DFT results

DFT-HSE06 run on SrLaMgNbO6 (Pc) finished: calculated smallest valence-to-conduction band separation at the same k-point = 5.18 eV
DFT-HSE06 run on Zn3Se2S (Cc) finished: calculated smallest valence-to-conduction band separation at the same k-point = 2.59 eV, calculated energy gap including spin-orbit interaction = 2.49 eV, ρ_calc = 4.85 g cm⁻³, E_compound − E_competing phases = 6 meV atom⁻¹